{"compound": "Cd3SeTe2", "space_group": "C2, monoclinic", "method": "PBEsol", "a-axis lattice constant [Å]": 7.542, "unit cell dimension b [Å]": 4.496, "c-axis lattice parameter [Å]": 10.07}
{"compound": "LiGaS2", "space_group": "Pna21", "method": "WC", "remark": "doubtful: it includes the strain energy of another functional's geometry", "formation energy per atom [eV atom⁻¹]": -1.03}
{"compound": "WMo3S6Se2", "space_group": "P3m1", "system": "N substituting for Se (site 2 of 2), 25% N", "method": "PBE+D3(BJ)", "a-axis lattice constant [Å]": 3.159, "c-axis lattice parameter [Å]": 24.11, "average bond length at the dopant site (3 nearest neighbors) [Å]": 2.049, "change in average atomic volume [%]": -3.047}
{"compound": "LaYTa2O8", "space_group": "P2, monoclinic", "method": "PBEsol", "a-axis lattice constant [Å]": 5.198, "unit cell dimension b [Å]": 5.555, "c-axis lattice parameter [Å]": 5.379, "theoretical density [g/cc]": 7.730, "⟨dNN⟩ [Å]": 1.992, "interaxial angle β in the conventional cell [degrees]": 96.95}
{"compound": "WSiC2(11-20) slab", "space_group": "R3m, rhombohedral", "system": "6.2 Å film", "method": "rev-vdW-DF2", "E_vac − E_VBM [eV]": 4.84}
{"compound": "Zr2CN(110) slab", "space_group": "P4/mmm, tetragonal", "system": "11.5 Å film", "method": "PBEsol", "workfunction [eV]": 2.95}
{"compound": "TaNb2P3", "space_group": "P-6m2, hexagonal", "method": "PBE", "a-axis lattice constant [Å]": 3.327, "c-axis lattice parameter [Å]": 10.02, "theoretical density [g/cc]": 7.950, "⟨dNN⟩ [Å]": 2.545, "shortest interatomic distance [Å]": 2.545}
{"compound": "Ba2CaWO6", "space_group": "I4/m, tetragonal", "system": "neutral lithium at an interstitial site (Li_{i}), 30-atom cell", "method": "LDA", "largest displacement magnitude among host-lattice atoms [Å]": 0.367}
{"compound": "GeSnSi2O8", "space_group": "Immm, orthorhombic", "method": "MACE-MPA-0 (machine-learned potential)", "formation energy per atom [eV atom⁻¹]": -2.20}
{"compound": "GeSb2Te4", "space_group": "R3m, rhombohedral", "system": "freestanding sheet, 2 layers", "method": "HSE06", "remark": "doubtful", "E_vac − E_VBM [eV]": 5.32}
{"compound": "LiTlGe", "space_group": "P63mc, hexagonal", "method": "PBE", "mean density of states in a window of roughly ±0.2 eV centred on EF [states/eV per atom]": 0.173}
{"compound": "AgPtCu", "space_group": "P3m1, trigonal", "system": "gold incorporated on the platinum sublattice (AuPt), 11.1% Au", "method": "PBE", "mean density of states in a window of roughly ±0.4 eV centred on EF [states/eV per atom]": 0.410}
{"compound": "MgZnSe2(10-10) slab", "space_group": "P63mc, hexagonal", "system": "3.6 Å film", "method": "AM05", "surface energy per unit area [J m⁻²]": 0.35}
{"compound": "Zr2N2S(11-20) slab", "space_group": "P63/mmc, hexagonal", "system": "5.4 Å film", "method": "LDA", "surface energy per unit area [J m⁻²]": 1.78}
{"compound": "CaBGeP", "system": "(100)-oriented film, about 8 Å thick (on the ordered crystal's own axes), with Si for the outermost Ge", "method": "PBE", "workfunction [eV]": 3.73}
{"compound": "TiMoTe4", "space_group": "P-6m2, hexagonal", "system": "antimony incorporated on the tellurium sublattice (SbTe) (next to 3 Mo), 1 in 16", "method": "LDA", "remark": "doubtful: it includes the strain energy of another functional's geometry", "substitutional energy [eV]": 1.04}